First-principles data

Within PBE0-D3(BJ) on r2SCAN+rVV10 geometries, one CO2 molecule in densified amorphous SiO2 (remark: not checked against measurements; the glass is a bond-switching model; in some cells a lower path may be missing) is found to have a permeation energy barrier ΔE_perm (top of the easiest pathway through the glass, with the free gas as zero), median value for 5 cells of 2.21 eV and a 5-cell median of the bottleneck energy on the easiest diffusion path through the glass, relative to the most stable site of 2.15 eV.
One CO2 molecule in porous organosilica glass (SiCOH) with Me/Si = 2/3 (simulation cell: Si27C18O45H54) (diffusion bottleneck in a single cell, its center 2.39 Å from the closest atom of the guest-free glass, closest contact d(O–H) = 2.54 Å) was studied in r2SCAN+rVV10 (remark: not checked against measurements; the glass is a bond-switching model; the gas only turns or shifts at the saddle; a lower path may be missing; the top is approximate, as no saddle converged), where its activation energy for permeation, from the gas phase to the top of the easiest path through the glass equals -0.18 eV, its bottleneck energy of the easiest diffusion path through the glass, relative to the most stable site equals 0.21 eV and its ZPE correction to the permeation barrier equals 0.01 eV.
Within PBE0-D3(BJ) on r2SCAN+rVV10 geometries, one NO molecule in a-Si4O5N2 (bottleneck in one glass model, ring made of 6 Si, 1 N and 5 O atoms, centred 1.97 Å from the nearest unperturbed host atom, closest guest–host contact N–O at 2.33 Å) (remark: not checked against measurements; a learned potential made the glass; the search can miss sites where the gas takes an electron or reacts) is found to have an activation energy for permeation, from the gas phase to the top of the easiest path through the glass of 1.47 eV and a bottleneck energy of the easiest diffusion path through the glass, relative to the most stable site of 1.74 eV.